Calculated properties

DD-PBE0+SOC run on monoclinic AsCl₂SbTe₂ (Cm) (remark: doubtful: the k-points may have missed a band edge, or a crossing of bands) finished: calculated lowest direct bandgap = 1.044 eV
HSE06+D3(BJ) run on Hf3ZrSe3Te5 (P3m1), at 1 GPa finished: calculated bandgap = 0.0 eV
r2SCAN+rVV10 run on triclinic Co₃Ni₃Ru₂Ta₂Ti₂ (P1) finished: density of electronic states g(E) within roughly 0.4 eV on either side of the Fermi level = 1.077 states/eV per atom
rVV10 run on tetragonal LaMnP₂V (I4̄m2), in the SrVMnP₂ lattice (remark: doubtful) finished: density of electronic states g(E) within roughly 0.2 eV on either side of the Fermi level = 0.754 states/eV per atom, spin polarization near EF = 21.07 %, maximum local spin moment = 2.284 Bohr magnetons, MAE per atom (> 0 for easy axis) = 0.056 meV atom⁻¹, magnetocrystalline anisotropy constant K (K > 0 for an easy axis) = 0.489 MJ/m³, orbital contribution to the magnetic moment of the most magnetic element = 0.030 Bohr magnetons
DFT (PBEsol) run on monoclinic Cu₂Ga₄In (C2/m), (100) in-plane biaxial strain of +3% (remark: doubtful) finished: strain energy = 6.920 meV atom⁻¹
DD-RSH-CAM run on monoclinic C₇H₁₀O₅ (P2₁) finished: calculated bandgap = 9.7 eV
r2SCAN+rVV10 run on orthorhombic Ni₂Pb₃S₅ (Cmmm) finished: ρ_calc = 7.073 g/cc, mean distance to the closest neighbouring atom = 2.432 Å, a = 4.582 Å, unit-cell parameter b = 23.80 Å, lattice constant c = 3.872 Å, S-site bond distance averaged over the first neighbor shell = 2.259 Å
DFT (PBEsol) run on M'-yttrium orthotantalate, sheared by +2.4% between the [010] and [001] axes finished: electron effective mass m* = 1.64 m_0